DFT results

| Formula | Symmetry | Case | Method | Remark | Result |
|---|---|---|---|---|---|
| a-Ti45Si30C25 | - | quenched from the liquid, stationary atoms | LDA + Kubo-Greenwood on PBEsol geometries | the same calculation in r2SCAN missed its lab check on glasses; some light atoms bonded to each other; a learned potential made the glass | residual resistivity 200 μΩ cm |
| Cu | No. 225 | ordered substitutional alloy with Ga occupying 1/16 of the Cu sites, Cu15Ga, neutral, Im-3m symmetry | r2SCAN | - | mean lattice constant a (of the host's cell) 3.592 Å |
| a single Ni adatom on Ti(0001) under 3% of biaxial tension | - | - | PBEsol | the adatom is metastable, as it's lower once it enters or rearranges the surface | distance to the nearest Ti atom (at its lowest site) 2.35 Å; height above the clean surface's outermost atom (at its lowest site) 1.59 Å; magnitude of its Hirshfeld spin moment (at its lowest site) 0.01 μB |
| HfZrO4 | Pc | La on Zr's site, net spin 1 μB at charge 0 and 0 μB at charge -1 | HSE06 | the same atoms are lower as another defect; such energies were too low in their lab check | vertical emission energy if radiative (electron capture at charge 0) 3.30 eV |
| a-GeS2 | - | reaction Ge-S + HBr → Ge-Br + H-S of one molecule with one Ge-S bond, lowest-lying among such bonds considered | r²SCAN+rVV10 | this method missed its lab check on reaction energies; a learned potential made the glass; the attacked bond doesn't fully break | reaction energy (from the free gas and the empty glass, negative if favourable) -1.09 eV |
| MgO | - | B_Mg-B_Mg pair, charge +2, Ci symmetry, local vibrational mode: the 4th highest of 8, shared by the defect's B and B | r2SCAN | its lab check passed, but had no case like this | harmonic wavenumber 1109 cm-1; harmonic wavenumber (¹⁰B in place of ¹¹B at both of the defect's B) 1149 cm-1 |
| gas-phase silylation Ru(acac)2(CO)2 + SiH2Cl2 → Ru(SiHCl2)(acac)(CO)2 + Hacac | - | Hacac: acetylacetone (enol), acac: acetylacetonate | transition-state theory with Eckart tunneling on r²SCAN-D4//ωB97X-D3(BJ) | not checked against measurements; part of the path wasn't followed, so the barrier may be higher | log10 of the rate constant in cm³ molecule⁻¹ s⁻¹ (100 °C, high-pressure limit) -25.9; log10 of the rate constant in cm³ molecule⁻¹ s⁻¹ (200 °C, high-pressure limit) -23.7; log10 of the rate constant in cm³ molecule⁻¹ s⁻¹ (300 °C, high-pressure limit) -22.2; log10 of the rate constant in cm³ molecule⁻¹ s⁻¹ (400 °C, high-pressure limit) -21.2 |
| F/Si(100) at a coverage of 13.5 atoms/nm² (starting from the clean p(2×2) buckled-dimer surface) | - | one impact of a neutral 25 eV Ne atom, θ_i = 0°, b = 0.72 Å from F at +1.0 Å and 1.81 Å from Si at −0.2 Å relative to the top, T_slab = 0 K, at max force on the projectile | RPBE on r²SCAN geometries | not checked against measurements; one trajectory, not a mean | potential energy (relative to the slab at rest and the projectile far away) 9.72 eV |
| amorphous Ga-Zn oxide (Ga:Zn = 2:1) | - | Ga atom (bonded to 4 O at 1.80 to 1.87 Å), defect-free, quenched sample 5 | LAK on r²SCAN geometries | such values missed their lab check; a learned potential made the glass | quadrupole coupling C_Q of ⁷¹Ga -14.3 MHz |
| gas-phase reaction MoH2Cp2 + Si(OH)(NH2)3 → MoH2(OSi(NH2)3)Cp + CpH | - | second reactant: a molecular model of a silanol on nitride; surface modeled: silicon nitride | transition-state theory with Eckart tunneling on ωB97M-V//ωB97X-D3(BJ) | not checked against measurements; another of the model's groups binds in the highest saddle, which may lie too low; part of the path wasn't followed, so the barrier may be higher | log10 of the reaction probability per collision (100 °C, high-pressure limit) -28.0; log10 of the reaction probability per collision (200 °C, high-pressure limit) -23.6; log10 of the reaction probability per collision (300 °C, high-pressure limit) -20.7; log10 of the reaction probability per collision (400 °C, high-pressure limit) -18.7 |
| hydroxylated m-HfO2(-111) with terminal and bridging OH coverages of 2.3 and 2.3 nm⁻² | - | Si atom (bonded to 2 H and N, and to 2 O of the surface) of intact adsorbed SiH3(NEt2), surface coverage 0.76 nm⁻² | r²SCAN ΔSCF on r²SCAN+rVV10 geometries | not checked against measurements | core-level Si 2p3/2 binding-energy shift (relative to Si bonded to 3 H and N in gaseous SiH3(NEt2)) -0.33 eV; initial-state part of the Si 2p3/2 shift (relative to Si bonded to 3 H and N in gaseous SiH3(NEt2)) 1.34 eV; final-state (screening) part of the Si 2p3/2 shift (relative to Si bonded to 3 H and N in gaseous SiH3(NEt2)) -1.67 eV |
| hydroxylated monoclinic ZrO2 (-111) facet with 4.5 μ-OH groups per nm² | - | O atom (bonded to C and Si, and to Zr of the surface) of intact adsorbed SiMe3(OMe), surface coverage 0.75 nm⁻² | r²SCAN ΔSCF on r²SCAN+rVV10 geometries | its lab check passed, but had no case like this; a bond of the surface opens | core-level O 1s binding energy (from the vacuum level of the adsorbate-free surface, calibrated to one measured line) 537.52 eV; core-level O 1s binding-energy shift (relative to the substrate's own line) 2.86 eV; initial-state part of the O 1s shift (relative to the substrate's own line) 1.64 eV; final-state (screening) part of the O 1s shift (relative to the substrate's own line) 1.22 eV |
| (001)-oriented rock-salt MgO/ZnO superlattice | - | alternating 2 and 1 cation planes, zero stress | r²SCAN+rVV10 | not checked against measurements | energy relative to 0.667 rock-salt MgO + 0.333 wurtzite ZnO 46.7 meV per formula unit |
| Ge4SeS3 | P-1 | Mo on Ge's site, an ordered alloy, on the 2i site with 3 S neighbours at a mean 2.44 Å | DD-RSH-CAM | - | highest stable charge 1 e |
| Al2Ti | No. 65 | V_Al-C_i pair, vacant Al 4j position, a axis shorter than b | r2SCAN | - | relaxation volume (216-site supercell) 2.5 Å³; distance from the defect atom to the nearest Al atom 1.98 Å; distance from the C defect atom to the center of the vacant site 2.01 Å; Bader charge of the C defect atom -2.50 e |
| solid Co(C12H28NSi2)2 (C12H28NSi2 has SMILES CC(C)(C)C(=C[Si](C)(C)C)[N-][Si](C)(C)C) | - | molecular crystal, space group C2/c, 2 formula units per primitive cell | rev-vdW-DF2 | - | mean Co-N bond length 1.859 Å; mean Co-C bond length 2.053 Å; shortest intermolecular H-H contact 2.16 Å; shortest intermolecular C-H contact 2.95 Å; shortest intermolecular Si-H contact 3.50 Å |
| reaction Ir(CH2CHCH2)(CO)3(g) + 3/4 N2H4(g) → Ir(s) + 3/2 C2H4(g) + 3 CO(g) + H2(g) + 3/4 N2(g) | - | - | ωB97M(2) with measured sublimation enthalpies | the same calculation in ωB97M-V missed its lab check | reaction enthalpy at 298 K 1.34 eV |
| NaCl-type MgO supercell (16 f.u.) with 2 B substituting for Mg and 2 N substituting for O | - | lowest arrangement found, stress-free, space group Cc | r²SCAN+rVV10 | not checked against measurements; the rock-salt cell is probably only metastable | effective coordination number of B 3; largest displacement of B from its ideal site 1.01 Å; largest displacement of N from its ideal site 0.23 Å; largest displacement of O from its ideal site 0.39 Å |
| reaction Ti(N(CH3)2)2Cl2* → Ti(N(CH3)2)2Cl* + Cl* on Si-terminated C54-TiSi2(111) precovered with 7.3 CH3 per nm² | - | periodic surface cell of 1.36 square nanometres | optB88-vdW//rev-vdW-DF2 | the same calculation in rev-vdW-DF2 missed its lab check on clean surfaces' barriers; the surface itself rearranges; the layer rearranges into a lower form than its reference; an adsorbed state may be short-lived; the layer has a lower arrangement that the search missed; counts from the reactant's rearranged layer; the top may be too high, as its layer is in a higher form than the reactant's; may include a further rebuilding of the surface | activation barrier from the adsorbed reactant 1.31 eV |
| cubic Y2O3 | - | point defect Ti_Y, 6-fold O-coordinated Y site, mean distance 2.28 Å, total magnetic moment 0 μB for q = +1 and 1 μB for q = 0 | HISS | - | mass-weighted displacement ΔQ between the charge states (+1/0) 1.65 amu^½ Å; largest displacement of an atom between the charge states (+1/0) 0.14 Å |
| isolated Ge adatom on Rh(111) | - | - | PBEsol | the same calculation in r2SCAN+rVV10 missed its lab check on barriers | hopping diffusion barrier in the easiest direction 0.212 eV |
| bixbyite In2O3 | - | point defect Pb_In, 1 × 10²⁰ cm⁻³ defects in the +1 charge state on C2 indium sites, excluding phonon scattering by free carriers | PBEsol (partly with r²SCAN force constants) + T-matrix and Boltzmann transport | the same calculation in r2SCAN missed its lab check on dopants that give free carriers; the defect's scattering is probably a little low | lattice thermal conductivity at 300 K (free paths limited by boundaries to 20 nm) 3.43 W/(m K); lattice thermal conductivity at 300 K (free paths limited by boundaries to 100 nm) 5.64 W/(m K); lattice thermal conductivity at 300 K (free paths limited by boundaries to 1000 nm) 9.39 W/(m K) |
| V2AlC | No. 194 | diffusion of interstitial Sn | r2SCAN | - | magnetic moment of Sn (in the lowest state) 0 μB; relaxation volume (in the lowest state) 21.3 Å³; shortest Sn-V distance (in the lowest state) 2.72 Å; shortest Sn-Al distance (in the lowest state) 2.94 Å |
| amorphous Ga-Zn-O with Ga:Zn = 1:1 | - | Ga atom (bonded to 5 O; to 4 O without the defect; 3.96 Å from the defect) at an O vacancy (charge 0; the missing O was bonded to 2 Ga and 1 Zn; nearest metals Ga at 1.5 Å, Ga at 1.7 Å, Zn at 2.5 Å, Ga at 3.5 Å and Ga at 3.8 Å) | HSE06 on r²SCAN geometries | such values missed their lab check; a learned potential made the glass | quadrupole coupling C_Q of ⁷¹Ga 23.3 MHz |